A neutral vacancy on the zinc sublattice (6-fold site) in CaZn₂ intermetallic [#194] (supercell size: 36 atoms) was studied in HSE12, where its DOS within ~0.4 eV of E_F equals 0.361 states/eV per atom.
A neutral Xe interstitial in La8Si5As [I-4] (28-atom cell) was studied in r2SCAN+SOC, where its DOS within ~0.4 eV of E_F equals 0.670 states/eV per atom.
Within TM, iodine replacing tellurium in ScTeS [#63] (on 1 of 12 sublattice sites) is found to have a DOS within ~0.4 eV of E_F of 0.317 states/eV per atom.
Within PBEsol, a neutral native barium interstitial in BaPd₃Ga₄ intermetallic [#123] (supercell size: 32 atoms) is found to have a DOS within ~0.4 eV of E_F of 0.461 states/eV per atom.
Within PBEsol, iron replacing nickel in HfRuNiZn intermetallic [#47] (on 1 of 8 sublattice sites) is found to have a DOS within ~0.4 eV of E_F of 0.383 states/eV per atom, a spin polarisation of the electronic states near the Fermi level of -19.02 %, a total magnetic moment per cell of 0.855 μ_B and a maximum local spin moment of 1.034 μ_B.
Ga substituting for Al in Ag9Al2Sn [P4/mmm] (1 in 4) was studied in r²SCAN, where its DOS within ~0.4 eV of E_F equals 0.289 states/eV per atom.
Vanadium replacing iridium in calcium iridium oxide (CaIrO₃) [#182] (on 1 of 6 sublattice sites) was studied in r²SCAN, where its DOS within ~0.4 eV of E_F equals 0.414 states/eV per atom.
A neutral vacancy on the gold sublattice (site 4 of 4) in AuAgIn intermetallic [#156] (supercell size: 48 atoms) was studied in PBEsol (remark: doubtful), where its DOS within ~0.4 eV of E_F equals 0.294 states/eV per atom.
Aluminum replacing tin in URuSn intermetallic [#157] (on 1 of 9 sublattice sites) was studied in r²SCAN, where its DOS within ~0.4 eV of E_F equals 1.040 states/eV per atom, its spin polarisation of the electronic states near the Fermi level equals 40.12 %, its total magnetic moment per cell equals 17.46 μ_B and its maximum local spin moment equals 2.076 μ_B.
Within PBEsol, BaNb6AgO9 [I212121] (far pair) is found to have a DOS within ~0.4 eV of E_F of 0.353 states/eV per atom and a pair interaction energy (negative = attractive) of 0.058 eV.
Within GFN1-xTB (tight binding), titanium molybdenum selenide (TiMo₃Se₈) [#187] is found to have a DOS within ~0.4 eV of E_F of 0.249 states/eV per atom.
Within r²SCAN, a neutral Al vacancy (next to 10 Al and 2 Cr) in CrAl7 [Fm-3m] (32-atom cell) is found to have a DOS within ~0.4 eV of E_F of 0.391 states/eV per atom, a spin polarisation of the electronic states near the Fermi level of 13.08 % and a maximum local spin moment of 3.377 μ_B.
Within r2SCAN+SOC, a neutral vacancy on the zirconium sublattice (site 1 of 2) in ordered Zr₀.₇₅Ti₀.₂₅N [#139] (supercell size: 32 atoms) is found to have a DOS within ~0.4 eV of E_F of 0.336 states/eV per atom.
A neutral vacancy on the barium sublattice in BaRhCu₂ intermetallic [#160] (supercell size: 32 atoms) was studied in HSE12 (remark: doubtful: the average over energy may be far from the value at the Fermi level itself, and can even change the other way), where its DOS within ~0.4 eV of E_F equals 0.353 states/eV per atom.
palladium platinum germanide (PdPtGe) [#186] was studied in PBEsol, where its DOS within ~0.4 eV of E_F equals 0.344 states/eV per atom.
Within SCAN+rVV10, W2MoSiC4 [P3m1] is found to have a DOS within ~0.4 eV of E_F of 0.475 states/eV per atom.